First-principles data

crystal & space group & method & result \\
\hline
AgLaPt intermetallic & No. 129 & PBEsol & elastic constant C33 143.4 GPa; elastic constant C44 39.13 GPa; Drude plasma energy (mean over directions) 4.351 eV; Drude plasma energy (in the basal plane) 4.451 eV; Drude plasma energy (along c) 4.146 eV; resistivity times mean free path, ρλ (mean over directions) 16.29 10⁻¹⁶ Ω m² \\
HfTi2Ru3 intermetallic & No. 123 & PBEsol & elastic constant C33 420.1 GPa; elastic constant C44 86.51 GPa; Poisson's ratio (Hill average) 0.295; longitudinal speed of sound in a polycrystal 5.862 km/s; transverse speed of sound in a polycrystal 3.159 km/s; elastic Debye temperature 426.3 K \\
Ti3Pt2Ga intermetallic & No. 123 & optB88-vdW & elastic constant C33 258.7 GPa; elastic constant C44 102.1 GPa; Poisson's ratio (Hill average) 0.299; longitudinal speed of sound in a polycrystal 4.994 km/s; transverse speed of sound in a polycrystal 2.676 km/s; elastic Debye temperature 356.1 K \\
ScLa2Zn3 intermetallic & No. 123 & PBEsol & elastic constant C33 86.72 GPa; elastic constant C44 35.33 GPa; Drude plasma energy (mean over directions) 3.905 eV; Drude plasma energy (in the basal plane) 4.233 eV; Drude plasma energy (along c) 3.150 eV; resistivity times mean free path, ρλ (mean over directions) 12.68 10⁻¹⁶ Ω m² \\
B2Al3N3P2 & No. 160 & PBEsol & elastic constant C33 407.7 GPa; elastic constant C44 64.93 GPa; Poisson's ratio (Hill average) 0.348; Vickers hardness (empirical estimate) 7.922 GPa; longitudinal speed of sound in a polycrystal 8.559 km/s; transverse speed of sound in a polycrystal 4.137 km/s \\
Ba2Zn2SiGa & No. 187 & PBEsol & elastic constant C33 67.66 GPa; elastic constant C44 22.19 GPa; Drude plasma energy (mean over directions) 3.243 eV; Drude plasma energy (in the basal plane) 3.939 eV; Drude plasma energy (along c) 0.713 eV; resistivity times mean free path, ρλ (mean over directions) 25.08 10⁻¹⁶ Ω m² \\
TaPt4 intermetallic & No. 87 & PBEsol & elastic constant C33 393.0 GPa; elastic constant C44 138.5 GPa; Poisson's ratio (Hill average) 0.336; longitudinal speed of sound in a polycrystal 4.539 km/s; transverse speed of sound in a polycrystal 2.258 km/s; elastic Debye temperature 303.6 K \\
Ca2Ir2GaSi (calcium iridium gallium silicide) & No. 99 & PBEsol & elastic constant C33 88.44 GPa; elastic constant C44 38.06 GPa; Drude plasma energy (mean over directions) 3.111 eV; Drude plasma energy (in the basal plane) 3.237 eV; Drude plasma energy (along c) 2.842 eV; resistivity times mean free path, ρλ (mean over directions) 20.54 10⁻¹⁶ Ω m² \\
ordered MgS0.5Te0.5 & No. 122 & r²SCAN & elastic constant C33 60.69 GPa; elastic constant C44 25.77 GPa; Poisson's ratio (Hill average) 0.340; longitudinal speed of sound in a polycrystal 4.760 km/s; transverse speed of sound in a polycrystal 2.344 km/s; elastic Debye temperature 259.4 K \\
Zr2TiMoN4 & I4/mmm & PBEsol & elastic constant C33 640.6 GPa; elastic constant C44 106.9 GPa; Poisson's ratio (Hill average) 0.283; longitudinal speed of sound in a polycrystal 8.137 km/s; transverse speed of sound in a polycrystal 4.473 km/s; elastic Debye temperature 672.9 K \\
CaScLi2Ga2 intermetallic & No. 164 & PBEsol & elastic constant C33 69.57 GPa; elastic constant C44 20.09 GPa; Poisson's ratio (Hill average) 0.233; longitudinal speed of sound in a polycrystal 4.870 km/s; transverse speed of sound in a polycrystal 2.875 km/s; elastic Debye temperature 348.6 K \\
IrNi2ZnB & P4/mmm & PBEsol & elastic constant C33 528.0 GPa; elastic constant C44 62.88 GPa; Poisson's ratio (Hill average) 0.316; longitudinal speed of sound in a polycrystal 5.494 km/s; transverse speed of sound in a polycrystal 2.851 km/s; elastic Debye temperature 420.4 K \\
ScTi5 & P-62m & PBEsol & elastic constant C33 182.2 GPa; elastic constant C44 45.47 GPa; Poisson's ratio (Hill average) 0.297; longitudinal speed of sound in a polycrystal 6.157 km/s; transverse speed of sound in a polycrystal 3.307 km/s; elastic Debye temperature 422.4 K \\
YCuS2 (yttrium copper sulfide) & No. 113 & PBEsol & elastic constant C33 110.5 GPa; elastic constant C44 27.00 GPa; Poisson's ratio (Hill average) 0.345; longitudinal speed of sound in a polycrystal 5.236 km/s; transverse speed of sound in a polycrystal 2.544 km/s; elastic Debye temperature 314.4 K \\
CdBaOS & No. 186 & PBEsol & elastic constant C33 64.14 GPa; elastic constant C44 24.23 GPa; Poisson's ratio (Hill average) 0.328; longitudinal speed of sound in a polycrystal 4.011 km/s; transverse speed of sound in a polycrystal 2.028 km/s; elastic Debye temperature 237.5 K \\
Sr2AlNbO6 & I4/m & PBEsol & elastic constant C33 309.9 GPa; elastic constant C44 75.59 GPa; Poisson's ratio (Hill average) 0.282; longitudinal speed of sound in a polycrystal 7.349 km/s; transverse speed of sound in a polycrystal 4.051 km/s; elastic Debye temperature 592.0 K \\